Computed values

## α-Al₂O₃ (R3̄c), Ca substituting for Al, charge +2, spin 3/2, about C3 symmetry, nucleus: Al with 6 O at 1.80 to 2.13 Å, 2.13 Å from the atom with the most spin, mean of 3 alike
r²SCAN on HSE06 geometries results
remark: the ground state is unsure
²⁷Al nuclear quadrupole coupling constant (NQCC): -6.39 MHz
site spin magnetisation (Voronoi-cell integration): -0.005 electrons